Simulation summary

Within LAK on r²SCAN geometries, an O atom (bonded to 1 In, 1 Ga and 2 Zn; 3.23 Å from the defect) at an O vacancy holding one H (charge -1; as H on metal; the missing O was bonded to 1 In, 1 Ga and 1 Zn; nearest metals In at 1.5 Å, Ga at 1.6 Å, Ga at 2.6 Å, Ga at 3.5 Å and Ga at 3.6 Å) in InGaZnO₄ in the amorphous phase (remark: such values missed their lab check; a learned potential made the glass; the structure isn't a minimum in HSE06; metals trap two of the electrons, and in HSE06 such forms are almost never as stable as charge +1) is found to have a ¹⁷O quadrupolar coupling constant C_Q of -2.33 MHz.
A top Ti atom (originally bonded to 4 O and 2 F) carrying 3 CH3 (the surface has 3 F fewer) on fluorinated anatase TiO₂ (101) slab with 10.3 F atoms per square nanometre (1.16 nm² slab cell) was studied in r²SCAN+rVV10 (remark: a state may be metastable), where its Bader charge on Ti equals 2.02 e, its total ligand charge from Bader analysis equals -1.14 e, its Ti atom outward displacement equals 0.54 Å, its shortest surface bond of the Ti atom equals 1.98 Å and its remaining back-bond count of the Ti atom to the surface equals 4.
In replacing Zr (In_Zr) in HfZrO₄ (HZO) in P2₁ (ordered alloy) was studied in DD-RSH-CAM (remark: this method missed its lab check), where its (+/−) thermodynamic transition level above the valence band edge equals 1.60 eV and its (+/−) thermodynamic transition level below the conduction band edge equals 5.15 eV.
Within r²SCAN ΔSCF on r²SCAN+rVV10 geometries, a surface In atom (bonded to 3 P, and to N of the adsorbate; 0.1 Å below the adsorbate-free surface's top heavy atom) beside the adsorbed product of the step SiMe3(NMe2) → SiMe3* + NMe2* on bare InP (110) substrate (adsorbed at an areal density of 0.68/nm²) (remark: its lab check passed, but had no case like this; the product may have lower forms) is found to have an In 3d5/2 core-level shift with respect to the substrate line of -0.42 eV, an initial-state In 3d5/2 chemical shift referenced to the substrate signal of -0.68 eV and an In 3d5/2 final-state shift vs. the substrate line of 0.26 eV.